Computed values

At the DFT-r2SCAN level, Zr<sub>5</sub>In(010) (Cmmm) (6.8 Å film) shows a mean distance to the nearest neighbour of 3.107 Å, a distance between the film's outermost nuclei of 4.356 Å and a shortest distance between two atoms of 3.105 Å.

According to BEEF-vdW, YSc<sub>3</sub>Pd<sub>8</sub>Cu<sub>4</sub> (Immm) has a density of states within about 0.4 eV of the Fermi level of 0.334 states/eV per atom.